Calculated properties

At the RPBE-D3//r²SCAN+rVV10 level, ZrCl4 adsorbed on Si(111), with one F on each top Si atom (coverage 0.87 per nm², intact) (remark: not checked against measurements; an idealized termination; at best metastable, as a reacted form is lower in r2SCAN+rVV10) shows an adsorption energy (negative if bound) of -0.25 eV.

According to r²SCAN-D4/SMD//B3LYP-D4, Si-O bond breaking by F⁻(aq) in SiO₂ modeled as a Si(OH)₂F-OSi(OH)₃ cluster (cluster-continuum, 1 added explicit waters, etchant at 1 M, addition–elimination via an adduct) (remark: this method missed its lab check; with so few waters the barrier may be far off) has a Gibbs energy barrier at 25 °C (largest rise from the reactants or any minimum reached first) of 61.8 kJ/mol and a log10 of the Eyring rate per bond in s⁻¹ (25 °C, 1 mol/L of etchant) of 2.0.

At the HSE level, a nitrogen interstitial neighboring a substitutional arsenic impurity at the nitrogen site in hexagonal GaN (net magnetization 0 μB (q = +1), 1 μB (q = 0), metastable geometry for q = +1) (remark: the pair isn't bound at some charges; such energies were too low in their lab check) shows a vertical emission energy if radiative (electron capture at charge +1) of 1.23 eV, a vertical photoionization energy (electron release from charge 0) of 2.18 eV, a vertical emission energy if radiative (hole capture at charge 0) of 1.03 eV and a vertical photoionization energy (hole release from charge +1) of 1.98 eV.

At the harmonic transition-state theory on r²SCAN+rVV10//rev-vdW-DF2 level, the reaction CH3OH* → CH3* + OH* on Ir(111) precovered with 2.5 Me-amd per nm² (1.61 nm² cell, Me-amd: N,N'-dimethylacetamidinate) (remark: the same calculation in rev-vdW-DF2 missed its lab check on clean surfaces' barriers; a lower path, on which other bonds change too, may exist) shows a log10 of the forward rate constant in s⁻¹ (200 °C) of -9.5, a log10 of the forward rate constant in s⁻¹ (300 °C) of -5.7, a log10 of the forward rate constant in s⁻¹ (400 °C) of -3.0, a log10 of the backward rate constant in s⁻¹ (300 °C, per site at unit coverages) of -7.7 and a log10 of the reaction probability per collision from the gas (300 °C, if the layer doesn't block it) of -15.0.

At the ωB97X-D3(BJ) level, the gas-phase reaction Hf(MeCp)2(CH3)2 + SiF(OH)(OSiH3)2 → Hf(OSiF(OSiH3)2)(MeCp)(CH3)2 + MeCpH (second reactant: a molecular model of a silanol beside a fluoride; surface modeled: silica; MeCpH: 1-methylcyclopentadiene) shows a reaction entropy at 298 K and 1 bar of 19.6 J/(mol K) and a zero-point contribution to the reaction enthalpy of -7.2 kJ/mol.

According to r²SCAN, a substitutional zinc impurity at the aluminum site neighboring a substitutional titanium impurity at the aluminum site in w-AlN (charge 0, atom: N with 1 Ti at 1.87 Å, 2 Al at 1.88 Å and 1 Zn at 2.07 Å, 1.9 Å from the defect) has a Bader charge of N (ground state) of -1.95 e and a change in the Bader charge of N (from the perfect crystal) of 0.46 e.

At the optB86b-vdW on r²SCAN geometries level, vacancy-mediated cadmium diffusion in Si₂W [I4/mmm, no. 139] (substitutional on the Si site, paired with a Si vacancy, chemical potentials limited by the elemental phases or spontaneous vacancy formation, competing compounds neglected) (remark: the same calculation in r2SCAN missed its lab check; may not be converged with the cell's size; diffusion in real samples may be far faster) shows an activation energy of diffusion with equilibrium vacancies (W-rich) of 2.26 eV and an activation energy of diffusion with equilibrium vacancies (Si-rich) of 2.73 eV.

According to r²SCAN, the recoil ejection of H2O from the surface of α-cristobalite SiO₂(101) with 4.9 F per nm², after adding 1.2 HF per nm² (kick to the intact H₂O along the outward normal, no covalent anchoring, O sitting 0.46 Å lower than the highest atom, cell area 1.63 nm², 0 K) has a mean O-H bond length within the group (before the kick) of 0.96 Å, a H-F distance at its nearest contact with the surface (before the kick) of 1.87 Å, a total Bader charge of the group (before the kick) of 0.01 e and a Bader charge of the kicked O (before the kick) of -1.29 e.

According to ωB97M-V/SMD//B3LYP-D4, Sc-O bond breaking by HCl(aq) in Sc₂O₃ modeled as a Sc(OH)F(H₂O)-OSc(OH)₂(H₂O) cluster (pathway with the new ligand coordinating to the metal first, 3 additional explicit waters, preformed etchant complex at 1 mol/L) (remark: this method missed its lab check; the metal has fewer neighbors than in many solids, so may react far more easily than its film; the metal may hold too few waters; ωB97M-V's barriers on metals are below measured ones; forms with a further bridge, which can be much lower, were left out) has a continuum solvation part of the Gibbs energy barrier at 25 °C of -22.1 kJ/mol, a zero-point part of the Gibbs energy barrier at 25 °C of -0.3 kJ/mol, a thermal enthalpy part of the Gibbs energy barrier at 25 °C of -5.2 kJ/mol and an entropic (-TΔS) part of the Gibbs energy barrier at 25 °C of 10.7 kJ/mol.

According to RPBE//rev-vdW-DF2, the reaction CH3OH* → CH2OH* + H* on Mo(110) precovered with 4.5 N(CH3)2 per nm² (1.12 nm² cell) (remark: not checked against measurements; the layer rearranges into a higher form than its reference, and a lower one may exist) has a reaction energy (each species adsorbed separately) of 0.42 eV.

At the RPBE//rev-vdW-DF2 level, the reaction Ni(iPr-dad)2* → Ni(iPr-dad)* + iPr-dad* on Ni/Si-terminated NiSi(111) precovered with 2.6 H per nm² (1.54 nm² cell, iPr-dad: 1,4-diisopropyl-1,4-diazabutadiene) (remark: the layer rearranges into a higher form than its reference, and a lower one may exist; the clean surface's value is doubtful; DFT didn't follow the whole path; the saddle is mainly another motion than the bond's breaking; it binds differently on the clean surface) shows an energy of the transition state less that on the clean surface, both relative to the gas of 1.08 eV.

At the r²SCAN level, an N vacancy near the pseudomorphic Al₀.₅Ga₀.₅N/GaN(0001) interface (d = 1.5 Å from interface 2 into Al₀.₅Ga₀.₅N, the N face (0001̄) of GaN against Al₀.₅Ga₀.₅N, Al_2Ga_2 coordination) (remark: one site in one model; shallow levels aren't counted) shows a stable charge across the gap of GaN of 1 e.

According to DD-PBE0 on HSE06 geometries, a substitutional boron impurity at the silicon site neighboring a substitutional boron impurity at the carbon site in 3C-CSi [F4̄3m, no. 216] (3C polytype, charge +1, spin 1/2, about Cs symmetry, nucleus: C with 4 Si at 1.88 to 1.90 Å, 3.09 Å from the atom with the most spin, mean of 2 alike) (remark: probably depends on the cell's size) has an isotropic ¹³C hyperfine coupling a of 7.60 MHz, an axial ¹³C hyperfine coupling b (A∥ = a + 2b) of 7.67 MHz and a net spin on the atom (in its Voronoi cell) of 0.069 electrons.

According to HSE06+D3(BJ), Mo_Si near the amorphous SiO₂/MoS₂ monolayer heterointerface (6.9 Å into the amorphous SiO2 from interface 2, at a site bonded to 4 O, Fermi level at the VBM of monolayer MoS2, against bcc Mo and Si) (remark: one site in one model; a hybrid's energy for a metal is a doubtful reference; not checked against measurements) has a formation energy (charge +1) of 4.59 eV and a formation energy (charge 0) of 5.12 eV.

According to PBEsol on HSE06 geometries, interstitial Fe in zinc-blende GaAs [F-43m] (charge +2, spin 2, about C3v symmetry, nucleus: Ga with 4 As at 2.43 to 2.52 Å and 1 Fe at 3.00 Å, 3.0 Å from the atom with the most spin, mean of 3 alike) has a net spin on the atom (in its Voronoi cell) of 0.002 electrons.

According to ωB97X-D3(BJ), the gas-phase ligand exchange TiCpCl3 + AlCl3 → TiCl4 + AlCpCl2 has a Ti-Cl distance (new bond in the first product) of 2.16 Å, a Ti-Cl Mayer bond order (new bond in the first product) of 1.20, a Hirshfeld charge on the Ti in the first product of 0.42 e, a Al-C distance (new bond in the second product) of 2.19 Å, a Al-C Mayer bond order (new bond in the second product) of 2.18 and a Hirshfeld charge on the Al in the second product of 0.46 e.

At the RPBE//rev-vdW-DF2 level, SiH₃SiH₂SiH₂* decomposition to SiH₃SiH₂* and SiH₂* over the Si-terminated (210) facet of HfSi (lattice parameters ordered b < c < a) (remark: not checked against measurements; an adsorbate has partly split) shows a reaction energy (each species adsorbed separately) of -0.26 eV.

At the r²SCAN ΔSCF on HSE06 geometries level, a Hf atom (bonded to 5 O at 1.95 to 2.42 Å and 1 F at 2.17 Å; bonded to the added F; 0.7 Å into the amorphous HfO2 from the interface) at an O vacancy with added F (charge +1; 1.2 Å into the amorphous HfO2 from the interface) in a stack of amorphous HfO2 on amorphous SiO2 (remark: atoms' shifts narrowly missed their lab check; one small model of the interface; includes a wider rearrangement of the stack; the frozen core made Hf's shifts 21% too large in test molecules) shows a core-level Hf 4f binding-energy shift (relative to the same atom without the defect) of 0.54 eV.

According to r²SCAN, an O atom (bonded to 1 Ga and 2 Zn at 1.81 to 1.99 Å) in amorphous oxide of Ga and Zn in the atomic ratio 1:5 (quenched structure 6, no defects) (remark: such values missed their lab check; a learned potential made the glass) has a quadrupole coupling C_Q of ¹⁷O of 5.28 MHz and a field-gradient asymmetry η of 0.57.

According to PBEsol + Landauer transport, substitutional Ti on the Ru site of the Σ9(221)[11̄0] symmetric tilt grain boundary in CsCl-type RuAl (solute coverage of 1.25 nm⁻²) (remark: the same calculation in r2SCAN missed its lab check on pure metals' clean boundaries; may not be converged) has a specific resistance added to the clean boundary's of 0.24 fΩ m², a specific resistance of 1.06 fΩ m², a mean electron reflection probability of 59.3 % and a Landauer conductance per area of 0.5601 ×10¹⁵ S/m².

At the r²SCAN+rVV10 level, the boron–scandium pair on the gallium sublattice at the 180-degree (213̄0) domain wall in wurtzite-type GaN (kinked IDB*, kink spacing 2½ cells, migrating by kink motion, charge state 0, defect at fractional coordinates (0.333, 0.667, 0) and (-0.667, -0.333, 0) of the nonpolar parent cell, one defect per 87 Å² of wall) shows a shortest bond of B (at its best place at the wall) of 1.62 Å, a Bader charge of B (at its best place at the wall) of 2.22 e, a shortest bond of Sc (at its best place at the wall) of 2.04 Å, a Bader charge of Sc (at its best place at the wall) of 1.90 e, a shortest bond of B (in its preferred domain) of 1.61 Å and a Bader charge of B (in its preferred domain) of 2.20 e.

According to GGA-PBEsol, a 3-atom Rh cluster on hydroxylated monoclinic HfO2(-111), with 2.3 terminal OH and 2.3 bridging OH per nm² (lowest form found, unreacted with the surface) (remark: the same calculation in r2SCAN+rVV10 missed its lab check; may include a change of the surface itself; rests on an intact structure that is metastable against reacting with the surface) has a binding energy per atom against isolated adatoms (positive if bound) of 0.34 eV and an energy to detach one atom as an isolated adatom of 0.51 eV.

At the binary-encounter-Bethe (BEB) theory on G0W0 levels//ωB97X-D3(BJ) level, gaseous RhCp(NCMe) (name: (acetonitrile)(cyclopentadienyl)rhodium) (remark: not checked against measurements) shows an electron-impact ionization rate coefficient (Maxwellian electrons, kT = 2 eV) of 1.4e-15 m³/s, an electron-impact ionization rate coefficient (Maxwellian electrons, kT = 3 eV) of 8.5e-15 m³/s, an electron-impact ionization rate coefficient (Maxwellian electrons, kT = 5 eV) of 4.4e-14 m³/s and an electron-impact ionization rate coefficient (Maxwellian electrons, kT = 10 eV) of 2e-13 m³/s.

According to ωB97M-V/SMD//B3LYP-D4, the third TS of NH₃-promoted hydrolytic Si–N bond scission in aqueous Si(NHSiH₃)₂(NH₂)-NHSiH₃ (a molecular model of silicon nitride) (3 further explicit waters, etchant at 1 mol/L, associative path; at this point: H transfer) has a Si-N Wiberg bond order (bond to the leaving group) of 0.48, an intrinsic atomic orbital charge on the central Si of 1.73 e and an intrinsic atomic orbital charge on the leaving N of -1.02 e.

According to HSE, S on O's site next to Zn on Ga's site in beta-Ga2O3 [C2/m] (charge 0, spin 1/2, on the Ga site with 4 O at a mean 1.84 Å and the O site with 3 Ga at a mean 1.91 Å, about Cs symmetry, nucleus: Zn with 3 O at 1.87 to 1.89 Å and 1 S at 2.31 Å, part of the defect, 2.31 Å from the atom with the most spin) (remark: this charge is never the stable one; the isotropic part lacks core polarization) has an isotropic ⁶⁷Zn hyperfine coupling a of -16.0 MHz and an axial ⁶⁷Zn hyperfine coupling b (A∥ = a + 2b) of 2.88 MHz.

According to r²SCAN, heavily oxygen-doped BAs (F-43m, 2.3×10²¹ dopant atoms/cm³ on 6.25% of the arsenic sites) (periodic array of neutral dopants, at the undoped r2SCAN lattice, a competing form, site symmetry 3m) (remark: not checked against measurements) has an energy relative to the preferred form with site symmetry mm2 of 0.30 eV, a mean nearest-neighbor distance of O of 1.950 Å, a shortest nearest-neighbor distance of O of 1.662 Å, a longest nearest-neighbor distance of O of 2.816 Å, a displacement of O from the lattice site of 0.51 Å and a magnetic moment per dopant of 1 μB.

According to r²SCAN, Mn on Ti's site in rutile TiO2 [P42/mnm] (net spin 3 μB at charge 0 and 4 μB at charge -1) (remark: depends on the cell's size; the host also self-traps holes; such energies were too low in their lab check) has a vertical emission energy if radiative (hole capture at charge -1) of 0.57 eV and a vertical photoionization energy (hole release from charge 0) of 2.10 eV.

At the RPBE on rescaled PBEsol geometries level, the surface step with line direction [010] on the (100) plane of W [Im3̄m, no. 229] (obtained from the unreconstructed stepped (301) surface with single-layer steps and 4.7 Å terraces) (remark: such dipoles came out smaller than the few measured ones) shows a step dipole moment per period (positive if it lowers the work function) of 0.006 D.

According to PBE0-D3(BJ) on r²SCAN+rVV10 geometries, one N2 molecule in amorphous WO₃ network (remark: not checked against measurements; a learned potential made the glass; its cells are open ones, with large voids; in some cells the gas only turns or shifts at the saddle, or a lower path may be missing, or the top is approximate, as no saddle converged, or what the saddle joins is unconfirmed, or counted from a lower form of the glass, or the barrier is only a lower bound for its path) has a barrier to diffusion (highest point of the easiest path through the glass, relative to the lowest site, median over 3 cells) of 0.12 eV.

At the ωB97M-V//r²SCAN+rVV10 level, the reaction Mn* + THF(g) → Mn(THF)* at a top Mn atom (originally bonded to 5 Cl) on MnCl2(10-14) (1.58 nm² cell) (remark: not checked against measurements) shows a reaction energy of the ligand's uptake of -1.10 eV.

At the PBEsol on HSE06 geometries level, a substitutional silicon impurity at the zirconium site neighboring a substitutional carbon impurity at the oxygen site in m-O₂Zr (charge +1, spin 1/2, on the O site with 4 Zr at a mean 2.21 Å, about C1 symmetry, nucleus: O with 3 Zr at 2.06 to 2.18 Å, 2.86 Å from the atom with the most spin) (remark: this charge is never the stable one) shows an isotropic ¹⁷O hyperfine coupling a of -6.02 MHz, an axial ¹⁷O hyperfine coupling b (A∥ = a + 2b) of -1.55 MHz, a quadrupole coupling eQVzz/h of ¹⁷O of 0.86 MHz and a net spin on the atom (in its Voronoi cell) of 0.012 electrons.

At the GGA-PBEsol level, Mn solute at the fcc Rh Σ3 (112)[11̄0] STGB (replacing Rh, 1.41 solute atoms per nm²) (remark: the solute's site lies off the boundary plane) shows a magnetic moment of the Mn solute of 2.94 μB.